Simulation summary

compound & symmetry & system & theory & remark & result \\
\hline
rock salt GaN with Mg on 8.33% of the cation sites and Nb on 4.17% of the cation sites & - & stress-free, one quasi-random Ga42Mg4Nb2N48 cell & LDA & not checked against measurements & lattice constant a 4.207 Å \\
the gas-phase dissociation SiMe3I⁺ → SiMe3⁺ + I & - & - & ωB97M-V//ωB97X-D3(BJ) & not checked against measurements & dissociation energy at 0 K 0.82 eV \\
gaseous Ru(PH3) & - & name: (phosphine)ruthenium & PBE0-D3(BJ)//ωB97X-D3(BJ) & the singlet is spin-contaminated, so the true gap is probably about twice this; a species has a lower, rearranged form & electronic energy of the singlet relative to the triplet 0.18 eV \\
amorphous SiO$_2$ with 4.1 OH per 100 Å² of surface & - & reaction [C5H9O2]* + HfCp(NMe2)3 → NMe2* + [C5H9O2]Hf(C5H5)(NMe2)2 (HfCp(NMe2)3 = (cyclopentadienyl)tris(dimethylamido)hafnium) at a full inhibitor layer of pivalic acid (bound by tBuCOOH + OH* → C5H9O2* + H2O; 2.8 per nm²), simulation cell cross-section 1.45 nm² & optB88-vdW//r²SCAN+rVV10 & not checked against measurements; one patch of a glass that a learned potential made; the slab has a lower form & reaction energy (from the separated reactants to the adsorbed products) -1.46 eV; reaction energy (from the separated reactants to the separated products) -0.81 eV \\
gas-phase reaction GeH3(SH) → GeH2 + H2S & - & - & ωB97M-V//PBE0-D3(BJ) & not checked against measurements & activation enthalpy at 298 K (one step) 208.8 kJ/mol; Gibbs energy of activation at 298 K and 1 bar (one step) 207 kJ/mol; Gibbs energy of activation at 500 K and 1 bar (one step) 206 kJ/mol; Gibbs energy of activation at 700 K and 1 bar (one step) 205 kJ/mol \\
rutile TiO$_2$/SnO$_2$ (100) superlattice & - & P2 structure, 5/1 cation layers per period, no external stress, axes as in undistorted rutile & PBEsol & the same calculation in PBEsol on the r2SCAN+rVV10 structure missed its lab check; the rutile cell can't hold a distortion that may lower it & optical permittivity along a 6.48; optical permittivity along b 6.65; optical permittivity along c 7.76 \\
surface reaction Mo(OH)Cl$_4$* + H* ⟶ MoCl$_4$* + H$_2$O* on the Mo(321) slab & - & - & RPBE//rev-vdW-DF2 & only an estimate, as no saddle converged; the top lies below the separated reactants or products & activation barrier from the separately adsorbed reactants 0.45 eV \\
gas-phase conversion of NbCl$_5$ to Nb(CH$_3$O)Cl$_4$ via protonolysis by CH$_3$OH with release of HCl & - & - & PBE0-D3(BJ)//ωB97X-D3(BJ) & the same calculation in ωB97M-V missed its lab check on activation energies & activation enthalpy at 298 K (from separated reactants, singlet path) -7.0 kJ/mol \\
bixbyite indium sesquioxide & #206 & vacant O site, charge +2, atom: In with 5 O at 2.09 to 2.15 Å, 2.4 Å from the defect & PBEsol ΔSCF on r²SCAN geometries & such values missed their lab check, which had only other elements & core-level In 3d binding-energy shift (relative to the same site in the perfect crystal) 1.05 eV; core-level In 3d binding-energy shift (relative to the mean over In's sites in the perfect crystal) 1.02 eV \\
perovskite-structured CaZrO$_3$ & - & biaxially strained (111) film, ε = +2%, space group P21/c, pseudo-cubic frame with a ≤ b ≤ c & PBEsol on r²SCAN+rVV10 geometries & not checked against measurements & mean Born effective charge of Ca along a 2.45 e; mean Born effective charge of Ca along b 2.45 e; mean Born effective charge of Ca along c 2.35 e; mean Born effective charge of Zr along a 5.86 e; mean Born effective charge of Zr along b 5.86 e; mean Born effective charge of Zr along c 5.73 e \\
amorphous SiO$_2$ (OH/Si = 1/6, modeled as Si$_{36}$O$_{75}$H$_6$) & - & one N2 molecule & r²SCAN+rVV10 & not checked against measurements; the glass is a bond-switching model; in some cells the top is approximate, as no saddle converged, or the barrier is only a lower bound for its path & barrier to permeation (highest point of the easiest path through the glass, relative to the free gas, median over 5 cells) 0.76 eV; barrier to permeation with zero-point energy (highest point of the easiest path through the glass, relative to the free gas, median over 5 cells) 0.80 eV; barrier to diffusion (highest point of the easiest path through the glass, relative to the lowest site, median over 5 cells) 1.02 eV; barrier to diffusion with zero-point energy (highest point of the easiest path through the glass, relative to the lowest site, median over 5 cells) 1.04 eV \\
reaction [Pt(H2O)4]²⁺(aq) + Cl⁻(aq) ⇌ [PtCl(H2O)3]⁺(aq) + H2O & - & - & ωB97M-V/SMD//B3LYP-D4 with 12 explicit outer waters plus a DLPNO-CCSD(T) correction found without them & the same calculation in ωB97M-V/SMD missed its lab check; the method's mean absolute error on like measurements is 2.3 log units & log10 of the binding constant at 25 °C 8.1 \\
gas-phase dissociative ionization e⁻ + Si(SiMe3)F3 → Si(SiMe3)F2 + F⁺ + 2 e⁻ & - & - & PBE0-D3(BJ)//ωB97X-D3(BJ) & not checked against measurements & thermochemical threshold energy at 0 K 24.01 eV \\
SiCl(ads) + H(ads) → HCl(ads) + Si(ads) on Si-terminated NiSi$_2$(111) & - & - & harmonic transition-state theory on rev-vdW-DF2 & this method missed its lab check on barriers & log10 of the forward rate constant in s⁻¹ (200 °C, per site at unit coverages) 1.0; log10 of the forward rate constant in s⁻¹ (300 °C, per site at unit coverages) 3.1; log10 of the forward rate constant in s⁻¹ (400 °C, per site at unit coverages) 4.6; log10 of the backward rate constant in s⁻¹ (300 °C, per site at unit coverages) 9.1 \\
the gas-phase dissociative electron attachment e⁻ + Ta(NEt)I3 → Ta(NEt)I2⁻ + I & - & - & ωB97M-V//ωB97X-D3(BJ) & not checked against measurements; a ground state's spin is unsure & thermochemical threshold energy at 0 K 1.71 eV \\
a 6-atom Sb cluster on bare TiN(111), ending in Ti & - & unreacted with the surface & PBEsol & the same calculation in r2SCAN+rVV10 missed its lab check; a larger cell may hold a lower, longer shape; the slab's magnetism may be an artefact & energy of the heaped or upright form less the flat-lying form 4.45 eV \\
titanium (Ti) & #194 & bound vacancy–carbon pair, equilibrated vacancies, P_CH$_4$ = P_H$_2$ = 1 bar, provided no compound phase forms & RPBE on rescaled r²SCAN geometries & not checked against measurements; a site further from the vacancy may bind it more & log10 of the solubility in C atoms per host atom (100 °C) -13.4; log10 of the solubility in C atoms per host atom (400 °C) -4.8 \\
B2 ScAl & - & - & r²SCAN + Boltzmann transport & this method missed its lab check & electron mean free path at 295 K, as ρλ over the phonon-limited resistivity 13.6 nm; current-weighted electron mean free path at 295 K 13.9 nm \\
β-silicon nitride & - & Pt interstitial, total magnetization (μB): 0 for q = +2, 1 for q = +1 & DD-r²SCAN & the spin is unsure & transition level above valence band (+2/+1) 1.28 eV; transition level below conduction band (+2/+1) 5.67 eV \\
gaseous SiPh(OMe)2⁺ & - & singlet, cation of: dimethoxo(phenyl)silicon & ωB97X-D3(BJ) & - & zero-point energy 4.880 eV \\
solid Ga(C5H7O3)3 (C5H7O3 has SMILES COC(=O)C=C(C)[O-]) & - & molecular crystal, space group P$\bar{1}$, Z = 2 in the primitive cell, hypothetical structure based on the Al analogue & rev-vdW-DF2 & this method missed its lab check on differences between like compounds; this functional's sublimation energies depend on the pseudopotentials & static sublimation energy (no vibrations) 144.3 kJ/mol; sublimation enthalpy at 298 K (estimated as the static energy minus 2RT) 139.4 kJ/mol; energy to separate the crystal into unrelaxed molecules 151.0 kJ/mol; energy change of a free molecule on relaxing from its shape in the crystal -6.7 kJ/mol \\
boron carbide (B$_4$C) & #8 & Al interstitial, dopant-favourable growth limit, μ_Al − μ_Al(elemental) = -0.17 eV & r²SCAN with HSE06 band edges & a lower state may be missing; not checked against measurements & formation energy with Fermi level at valence band top (charge +2) 2.29 eV; formation energy with Fermi level at valence band top (charge +1) 4.00 eV; formation energy with Fermi level at valence band top (charge 0) 6.67 eV; formation energy with Fermi level at valence band top (charge -1) 9.27 eV; formation energy with Fermi level at valence band top (charge -2) 12.58 eV; formation energy with Fermi level at valence band top (charge -3) 16.61 eV \\
Σ5 (310)[001] symmetric tilt grain boundary in bcc Nb & - & - & r2SCAN & this method missed its lab check & grain boundary energy 1.189 J/m²; excess volume per area 0.21 Å \\
reactant complex (RC) for the insertion reaction MoO$_2$Cl$_2$ + SiCl$_2$ → MoO$_2$(SiCl$_3$)Cl in the gas phase & - & spin multiplicity 1 & ωB97X-D3(BJ) & - & entropy at 298 K and 1 bar relative to the separated reactants -170.5 J/(mol K); Mo-Cl distance (additional bond between the two reactants) 2.74 Å; Mo-Cl Mayer bond order (additional bond between the two reactants) 0.44; O-Si distance (additional bond between the two reactants) 1.90 Å; O-Si Mayer bond order (additional bond between the two reactants) 0.60; total Hirshfeld charge on the first reactant's atoms 0.12 e \\